Computed values

With TASK on r2SCAN geometries, we obtain for In-doped wurtzite CdSe (P6₃mc) with In on 1.39% of the Cd sites (2.4×10²⁰ cm⁻³) (periodic array of neutral dopants, at the undoped r2SCAN+rVV10 lattice, no spin-orbit coupling) (remark: the same calculation in HSE06 missed its lab check) a computed doping-induced band gap change between the host-like band edges of -0.064 eV. With B3LYP-D4/C-PCM, we obtain for the first transition state in the aqueous cleavage of the Si-O bond of Si(OSiH3)2(OH)-OH (a cluster model of SiO2) by HF with H3PO4 (3 further explicit waters, etchant at 1 mol/L, its parts already together, associative path; at this point: Si-F forms and H transfer) a Si–O distance to the leaving group of 1.655 angstrom, an absolute value of the imaginary frequency of 154 cm⁻¹, a forming Si–F bond distance of 2.188 angstrom and an angle between the forming bond and the leaving-group bond of 83 °. Calculations on the etch step (*Ge)2(*GeH)Ge(SH) + HF(g) + HF(g) → (*Ge)(*GeH)GeF(SH) + *GeH + HF(g) (HF breaking the Ge-Ge back bond, with a second HF as the proton's relay) on one-SH-one-H-per-dimer Ge(100)-(2×1) with all SH on the same side of the row (at a site where one Ge atom starts bonded to S at 2.26, Ge at 2.45, Ge at 2.46, Ge at 2.50 Å, 1.28 nm² cell) with ωB97M-V//r2SCAN+rVV10 (remark: not checked against measurements; a better way to the gas may need less) yield an E<sub>des</sub> of the gaseous product of 0.48 eV. With RPBE, we obtain for bulk diffusion of Ru in fcc Cu (remark: the same calculation in r2SCAN missed its lab check) an Arrhenius activation energy for diffusion, including any point-defect formation term of 2.20 eV. With DD-RSH-CAM, we obtain for Ag on Pb's site in Pb2ZrTiO6 (space group R3m) (on the 3a site with 9 O neighbours at a mean 2.77 Å) (remark: a charge may not be stable; this method missed its lab check) a most positive thermodynamically stable charge state of 1 e and a q<sub>min</sub> (lowest stable charge state) of -2 e. With HISS, we obtain for interstitial H near the Si(001)/SiO<sub>2</sub> interface (0.4 Å into the amorphous SiO2 from interface 1, bonded to 1 O at charge +1, bonded to 1 Si at charge -1, Fermi level at the VBM of Si, against H2 molecules) (remark: one site in one model; not checked against measurements) a ΔE<sub>f</sub>, charge state +1 of 0.41 eV and a ΔE<sub>f</sub>, charge state -1 of 2.55 eV. With r2SCAN+rVV10 on rev-vdW-DF2 geometries, we obtain for an ordered monolayer of the thiol C18H38S (R-SH → RS* + H*, R = octadecyl, H* on a surface anion) on bare hexagonal La<sub>2</sub>O<sub>3</sub>(0001) (remark: this kind of calculation missed its lab check; at one density or more, includes a rearrangement of the surface) a grafting density σ with minimum energy per molecule (σ = 2.99, 3.74 or 4.99) of 3.74 molecules/nm². With r2SCAN+rVV10//rev-vdW-DF2, we obtain for the reaction CHC* → CH* + C* on Al/Cu-terminated η2-CuAl(001) (axes b < c < a) (remark: not checked against measurements) an energy change of the surface reaction, each species adsorbed on its own of 0.22 eV. Calculations on a free-standing [0001] NW (diameter 1.59 nm) of tungsten carbide WC (space group P-6m2) (54 atoms per repeat, as W27C27) with RPBE on rescaled r2SCAN geometries (remark: not checked against measurements) yield an energy per atom relative to the bulk crystal at 0 K of 0.546 eV per atom and an excess energy per unit nominal surface area at 0 K of 3.28 J/m². Calculations on zirconium-site niobium paired with zirconium-site scandium in monoclinic ZrO<sub>2</sub> (space group P2<sub>1</sub>/c) (charge +1, spin 1/2, about C1 symmetry, nucleus: Nb with 7 O at 1.87 to 2.32 Å, part of the defect, 4.27 Å from the atom with the most spin) with PBEsol on HSE06 geometries (remark: transition-metal guests' couplings missed their lab check; a lower, rearranged state exists) yield an isotropic hyperfine parameter a(⁹³Nb) of -1.11 MHz and an axial part (A∥ − A<sub>iso</sub>)/2 of the niobium-93 hyperfine tensor of -0.09 MHz. With PBEsol, we obtain for perovskite SrZrO<sub>3</sub> with 1 Zn substituting for Zr and 1 O vacancy per 8 formula units (lowest arrangement found, stress-free, space group P1, pseudocubic axes a ≤ b ≤ c, single domain at 0 K and fixed strain) (remark: the same calculation in r2SCAN+rVV10 missed its lab check; the cell is polar, so this may be a frozen ferroelectric's response) a smallest eigenvalue of the static dielectric tensor of 27.5, an intermediate principal value of the static permittivity tensor of 31.6 and a highest principal value of the static permittivity tensor of 35.8. With DD-PBE0 on HSE06 geometries, we obtain for Ga on Hf's site next to Sc on Hf's site in HfZrO4 (space group Pc) (polar orthorhombic phase, Hf and Zr in alternate (001) planes, charge -1, spin 1/2, about C1 symmetry, nucleus: Sc with 7 O at 2.05 to 2.41 Å, part of the defect, 2.41 Å from the atom with the most spin) (remark: not checked against measurements; this charge is never the stable one; the sign means little, as η is near 1) a C<sub>Q</sub>(⁴⁵Sc) of 15.4 MHz.